[DFT (PBEsol)] La4 O7 Pd1 (space group #12), -4.5% uniaxial deformation along [100], cell otherwise fixed: computed direct gap E_g,dir = 0.802 eV
[PBEsol+D3(BJ)] Bi1 I6 In1 Na2 (space group #146), under biaxial strain of -1% in the (0001) plane: computed band gap E_g = 1.6 eV
[GW (G0W0@r²SCAN)] Ag2 Bi1 Ga1 S4 (space group #121): computed band gap E_g = 1.4 eV
[DFT (PBEsol)] Mn6ZnSn (space group Pm): mean atomic volume = 13 A^3/atom
[GW (G0W0@r²SCAN)] Pb2Cd4Se3Te3 (space group Cm): computed direct gap E_g,dir = 1.773 eV
[r2SCAN meta-GGA] Al1 Cr3 Mn1 Se8 Zn1 (space group #160): formation energy per atom = -0.9 eV atom⁻¹
[r2SCAN meta-GGA] Ni3 Si4 (space group #12), under biaxial strain of -1.2% in the (010) plane: strain energy E_s = 3.685 meV atom⁻¹, mean in-plane stress σ_∥ (positive = tensile) = -3.974 GPa
[HSE06 hybrid DFT] Al1 Ga1 In2 N4 (space group #44), under biaxial strain of -1% in the (001) plane: computed direct gap E_g,dir = 1.692 eV, strain energy E_s = 1.707 meV atom⁻¹, mean in-plane stress σ_∥ (positive = tensile) = -1.985 GPa